Simulation summary

Q: What does r2SCAN with semicore states give for an O atom (bonded to 2 In and 1 Ga at 1.80 to 2.21 Å) in amorphous In-Ga-Zn oxide (In:Ga:Zn = 2:3:1) (defect-free, quenched sample 6) (remark: such values missed their lab check; a learned potential made the glass)?
A: The electric quadrupole coupling constant C_Q of the O-17 nucleus is 5.11 MHz.